DFT results

slab of Ge(111) whose top-layer atoms are each capped with one H, etch step (*Ge)SiH2(OH) + HCl(g) → *GeH + SiH2Cl(OH)(g) (HCl breaking the last Si-Ge back bond), supercell cross-section 1.25 nm²
functional: RPBE//r²SCAN+rVV10
remark: r2SCAN+rVV10 missed its lab check on barriers
energy barrier from the adsorbed reactants to the transition state: 1.49 eV
E_TS (relative to separated reactants): 1.46 eV
transition-state energy relative to the adsorbed products: 2.14 eV

gas-phase dissociation YPhCl2⁺ (rearranged) → YCl2⁺ + Ph
functional: ωB97M-V//ωB97X-D3(BJ)
remark: not checked against measurements
ΔE of dissociation at 0 K: 2.30 eV

silicon carbide (#216), vacant C site at the C-core 90° Shockley partial dislocation, Burgers vector 1/6⟨112⟩, line along ⟨110⟩, glide plane (111), core structure: glide set, with the double-period reconstruction, one defect per 12.3 Å of line
functional: dielectric-dependent r²SCAN hybrid on r²SCAN geometries
remark: the same calculation in r2SCAN missed its lab check in Si
defect–dislocation binding energy at midgap E_F, q = 0 at the core and q = +2 in the bulk, positive for attraction: 2.47 eV

gallium zinc oxide (amorphous, 2 Ga per 1 Zn), O atom (neighbours Ga at 1.81 Å (which has 4 O), Ga at 1.84 Å (4 O), Ga at 1.90 Å (5 O)), quenched sample no. 1, free of defects, convolved with a 1 eV broadening function, energies calibrated on the observed peak of ZnO
functional: LAK with a full core hole on r²SCAN geometries
remark: such values missed their lab check; a learned potential made the glass
O K-edge absorption onset at a cross section of 0.25 Mb: 533.29 eV
center of gravity of the O K-edge absorption from 528 to 548 eV: 538.95 eV
1st peak energy in O K-XANES (of 3 peaks): 535.2 eV
position of the 2nd of 3 oxygen K-edge absorption peaks: 537.9 eV
energy position of peak 3 of 3 in the O K-edge absorption spectrum: 543.8 eV

indium gallium oxide (amorphous, 1 In per 2 Ga), Ga atom (bonded to 6 O; to 5 O without the defect; 3.01 Å from the defect) at an O vacancy holding one H (charge +1; as H on metal; the missing O was bonded to 1 In and 2 Ga; nearest metals Ga at 1.8 Å, Ga at 1.9 Å, In at 2.1 Å, Ga at 3.0 Å and Ga at 3.3 Å)
functional: LAK on r²SCAN geometries
remark: such values missed their lab check; a learned potential made the glass
NQCC C_Q for Ga-71: 19.7 MHz

HCOOH(ads) → HCO(ads) + OH(ads) on Rh(211) at an acac precoverage of 1.7 nm⁻², 1.78 nm² cell, acac: acetylacetonate
functional: rev-vdW-DF2
breaking C-O bond distance at the TS: 1.97 angstrom
ν_imag of the transition state (magnitude, slab frozen): 272 cm^-1
q_Bader(ads) at the TS: -0.59 e
E_ZPE(TS) − E_ZPE(IS): -0.07 eV

sphalerite-structure GaN:(Be,Ge) with 12.5 at.% Be and 12.5 at.% Ge relative to all cations, no applied stress, one SQS realization with cell contents Ga36Be6Ge6N48
functional: HSE06 on r²SCAN+rVV10 geometries
remark: not checked against measurements
energy relative to the wurtzite phase: -10.6 meV per formula unit

loss of one O atom from adsorbed HCHO to the Ir(100) surface, leaving CH2* and O*
functional: harmonic transition-state theory on RPBE//rev-vdW-DF2
log10 of the rate constant of the forward reaction in s⁻¹ at 200 °C: 5.3
log10 of the rate constant of the forward reaction in s⁻¹ at 300 °C: 6.8
log10 of the rate constant of the forward reaction in s⁻¹ at 400 °C: 7.8
log10 k_b (s⁻¹ per site, unit coverages) at 300 °C: 3.8
log10 of the probability of reaction per surface impingement from the gas at 300 °C: -5.4

near-interfacial nitrogen vacancy in the SiO2/GaN(1-100) system, 3.3 Å into the GaN from interface 1, at a site bonded to 4 Ga, Fermi level at the VBM of GaN, against N2 molecules
functional: HISS
remark: one site in one model; not checked against measurements
defect formation energy in charge state +3: -1.42 eV
defect formation energy in charge state +2: -0.44 eV
defect formation energy in charge state +1: 0.49 eV
defect formation energy in charge state 0: 4.00 eV
defect formation energy in charge state -1: 7.46 eV

hydroxylated α-cristobalite SiO2(101) (single silanols, 4.9 OH/nm²), band of the O-H stretch of hydrogen-bonded OH bonded to Si (the 3rd highest in wavenumber of 4 such; one mode per cell) at the reacting site before the step Si-O-H* + HfCl4 → Si-O-HfCl3* + HCl (earlier: SiCl4 binds at O-H and loses Cl as HCl, then H2O replaces the grafted group's Cl with OH, releasing HCl (three times)), supercell cross-section 1.6 nm²
functional: GGA-PBEsol
remark: such values missed their lab check in r2SCAN+rVV10
harmonic vibrational frequency: 3172 cm^-1

HfO2/SiO2/Si0.5Ge0.5(001) (channel strained to Si), Si atom (bonded to 4 Si at 2.35 to 2.37 Å; 2.8 Å from the defect's centre; 7.4 Å into the Si0.5Ge0.5 from the Si0.5Ge0.5/SiO2 interface at the channel's upper face) at interstitial H (charge -1; 7.2 Å into the Si0.5Ge0.5 from the Si0.5Ge0.5/SiO2 interface at the channel's upper face) in a stack
functional: HSE
remark: one small model of the interface; the alloy is an ordered stand-in
ground-state IAO charge of Si: 0.01 e

Pca2_1 Hf0.5Zr0.5O2 (011) slab in vacuum (8 cation layers), polar axis along c, alternating Hf and Zr planes, 2 H2O adsorbed per 37 Å² surface cell on each side
functional: one-shot HSE06 on r²SCAN+rVV10 orbitals and geometries
remark: not checked against measurements; the bare film is only metastable; it may have no barrier to the lower form; sensitive to the arrangement of H; only metastable
ionization energy shift with respect to the bare film (referenced to the bulk band edge, average of both faces): -0.37 eV

indium zinc oxide (amorphous, 1 In per 5 Zn), O atom (bonded to 1 In and 4 Zn; 3.97 Å from the defect) at interstitial H (charge +1; as a hydroxyl; nearest metals Zn at 2.2 Å, Zn at 2.4 Å, Zn at 2.5 Å, Zn at 2.6 Å and Zn at 3.0 Å)
functional: LAK on r²SCAN geometries
remark: such values missed their lab check; a learned potential made the glass; includes a lasting rearrangement of the glass
¹⁷O quadrupole coupling constant (C_Q): -2.18 MHz

zircon (ZrSiO4), V_{Si} center, charge 0, spin 1, about C1 symmetry, nucleus: O with 1 O at 1.20 Å, part of the defect and with the most spin
functional: HSE
remark: a lower, rearranged state exists; the state is in doubt
integrated p spin density inside the atomic PAW sphere: 0.890 electrons

beta-gallium(III) oxide, V_{O}-Li_{Ga} associate, charge +1, spin 1/2, on the Ga site with 4 O at a mean 1.84 Å and the O site with 3 Ga at a mean 1.91 Å, about C1 symmetry, nucleus: Li with 3 O at 1.76 to 1.87 Å, part of the defect, 1.87 Å from the atom with the most spin
functional: HSE
contact hyperfine coupling to the lithium-7 nucleus: -3.95 MHz
lithium-7 axial hyperfine parameter (A∥ − a_iso)/2: 3.21 MHz
e²qQ/h for ⁷Li: -0.42 MHz
η: 0.74
local spin population from Voronoi analysis: -0.003 electrons
integrated p spin density inside the atomic PAW sphere: -0.001 electrons

fully strained Si0.5Ge0.5 epilayer on (001)-oriented silicon, Ge atom (bonded to 1 Si at 2.40 Å and 2 Ge at 2.44 to 2.58 Å; 2.1 Å from the defect's centre; 6.3 Å into the Si0.5Ge0.5 from the interface) at a Si vacancy (charge 0; 4.9 Å into the Si0.5Ge0.5 from the interface) in a stack
functional: PBEsol ΔSCF on HSE06 geometries
remark: atoms' shifts narrowly missed their lab check; one small model of the interface
defect-induced shift in the Ge 2p binding energy of the same atom: -0.19 eV
Ge 2p initial-state shift referenced to the same atom without the defect: 0.05 eV
final-state contribution to the Ge 2p core-level shift relative to the same atom without the defect: -0.24 eV